DFT results

Formula & Symmetry & Case & Method & Remark & Magnetic moment [Bohr magnetons per atom] \\
\hline
Ir$_{2}$MnTa & Pmmm & pressurized to 2 GPa & r2SCAN & not the ground state & 0.1 \\
NiFe$_{2}$B & I-4 & +1% uniaxial deformation along [001] & r²SCAN+rVV10 & - & 1.4 \\
NiMg$_{2}$SrF$_{8}$ & P2/m & spiral magnetic structure, 120° turn angle & HSE06 & - & 0.0 \\
PtPd$_{2}$Co$_{2}$ & I4mm & at the lattice parameters of Co$_{2}$Pd$_{2}$Ni & LDA & - & 0.8 \\
Co$_{6}$FeGe & P-6m2 & - & HISS & doubtful: the run may have ended in a false, metastable or unconverged electronic or spin state & 1.7 \\
Al$_{2}$CoIr$_{2}$MnZr$_{2}$ & P-4m2 & - & r2SCAN & - & 0.7 \\
CeBr3 & P63/m & - & MS0 & - & 0.2 \\
Ag$_{8}$V & I4/mmm & - & WC & - & 0.4 \\
C$_{6}$H$_{16}$CoN$_{10}$O$_{8}$ & P-1 & +3.6% (001) biaxial strain & optPBE-vdW & - & 0.1 \\
Ca3Fe2O4Cl2 & I4/mmm & - & PBEsol & - & 0.6 \\
Co2AlInO8 & P-1 & spins ferromagnetic & r2SCAN & - & 0.3 \\
CoPdNi4 & C2/m & - & PBEsol & - & 0.8 \\
CuLa$_{2}$N$_{3}$ & Immm & - & BEEF-vdW & - & 0.0 \\
CrAl8 & I4/mmm & - & TASK & - & 0.4 \\
Cu$_{3}$Ni$_{4}$ & I4/mmm & +1.5% (001) biaxial strain & PBEsol & - & 0.2 \\
SrCuCrS3 & P21/m & spins up-down-up-down & HSE06 & - & 0.0 \\
CuWO3F2 & P21/m & at 16 GPa & PBEsol+U & - & 0.1 \\
Ni$_{2}$PdCu$_{3}$Fe$_{6}$ & P4/mmm & - & HSE06 & - & 1.7 \\
WRe2S4Se2 & P-6m2 & - & mBEEF & doubtful & 0.1 \\
VOF2 & Imm2 & spins up-down-up-down & HSE06+D3(BJ) & - & 0.0 \\
EuCo4Sb3 & P4/mmm & - & HSE06 & - & 1.6 \\
ZnNi$_{2}$Pd & P4/mmm & - & v2-sregTM & - & 0.3 \\
GaNiIrFe & F-43m & - & r2SCAN & - & 1.0 \\
Ni$_{3}$Cu$_{3}$V$_{2}$ & Pmmm & - & PBEsol & - & 0.6 \\